NbCu$_2$ [P6/mmm]
functional: DFT-PBEsol
atomic volume: 13 Å^3/atom

ZrNb4CrC6 [P2/m]
functional: r2SCAN+rVV10
remark: not the ground state
density of states N(E) averaged over approximately E$_F$ ± 0.4 eV: 0.317 states/eV per atom
near-E$_F$ spin polarization: 12.19 %
highest spin moment of any atom: 2.424 μ_B

Sr$_2$MgPd$_4$Sb$_3$ [P$\bar{4}$m2], neutral Sb vacancy defect (4-fold site), cell size N$_{atoms}$ = 30
functional: DFT-HSE06
remark: doubtful: the cell's symmetry or starting geometry may have kept it from a lower structure
density of states N(E) averaged over approximately E$_F$ ± 0.4 eV: 0.405 states/eV per atom

Sr$_5$Si$_2$As [I4/mcm], neutral Si vacancy defect, cell size N$_{atoms}$ = 32
functional: DFT-r2SCAN
density of states N(E) averaged over approximately E$_F$ ± 0.4 eV: 0.387 states/eV per atom